Calculated properties

When Ge substituting for As (site 2 of 5) in In5GaPAs5 (space group P3m1) (1 in 15) is calculated with PBEsol, the energy of substitution is 1.14 eV.

We ran PBEsol on a Ga substitutional on Hg (GaHg) in MgCdHgS$_{3}$ (magnesium cadmium mercury sulfide) (space group P3m1, No. 156) (site fraction 1/4) and found that its energy of substitution is -0.46 eV.

When an Al substitutional on Si (AlSi) in Sc$_{4}$Ir$_{7}$Si$_{6}$ (scandium iridium silicide) (space group Im$\bar{3}$m, No. 229) (site fraction 1/12) is calculated with PBE, the energy of substitution is 0.46 eV.

When In substituting for Sn in SnSiO4 (space group Cmmm) (1 in 4) is calculated with r2SCAN, the energy of substitution is 2.10 eV.

We ran PET-OMAD-S (machine-learned potential) on a Hf substitutional on Sb (HfSb) (site 2 of 4) in Sb$_{4}$S$_{3}$Te$_{3}$ (space group P1, No. 1) (site fraction 1/12) and found that its energy of substitution is -2.89 eV.

When a Pb substitutional on In (PbIn) in InN (indium nitride) (site fraction 1/18) is calculated with PET-OMat-S (machine-learned potential), the energy of substitution is 1.58 eV.

We ran PBE on a C substitutional on Ge (CGe) (site 2 of 4) in GeSi$_{3}$ (space group R3m, No. 160) (site fraction 1/12) (remark: doubtful: it includes the strain energy of another functional's geometry) and found that its energy of substitution is 1.19 eV.

When a Zr substitutional on Ta (ZrTa) (site 4 of 4) in Ta$_{5}$NbN$_{6}$ (tantalum niobium nitride) (space group Cm, No. 8) (site fraction 1/10) is calculated with PBEsol, the energy of substitution is -1.17 eV.